formula  system  theory  remark  net number of W atoms deposited per unit area per cycle at 300 °C [atoms/nm²]  net number of W atoms deposited per unit area per cycle at 400 °C [atoms/nm²]
thermal-mode ALD W on W(110) (precursor: WCl6, co-reactant: HCOOH)  doses: 10 Pa for 2 s then 100 Pa for 10 s, with 5 s purges  a mean-field microkinetic model on RPBE//rev-vdW-DF2 (worse than guessing on published processes)  this model missed its lab check; saturation is unsure, as dense layers rebuild the surface; no growth of W; that may be false, as this functional puts deposition too far uphill  0.00  0.00